Simulation summary

At the DFT-LDA level, K (R3̄m) (remark: doubtful: it includes the strain energy of another functional's geometry) shows a ΔE vs. BCC of -4.38 meV atom⁻¹.

At the DFT (PBE) level, LaAlRu (Imma) (+1.5% biaxial strain in the (001) plane) shows an average DOS within approximately ±0.2 eV of the Fermi level of 0.646 states/eV per atom, an E_strain of 2.877 meV atom⁻¹ and a ⟨σ∥⟩ (tension positive) of 1.657 GPa.

According to r2SCAN meta-GGA, HfNb₂MoSi₄ (Pmmm) (at 10 GPa) has an average DOS within approximately ±0.2 eV of the Fermi level of 0.482 states/eV per atom.

At the PET-OMat-S (machine-learned potential) level, TiTaRu₂ (P4/mmm) shows an average volume per atom of 15 Å^3/atom.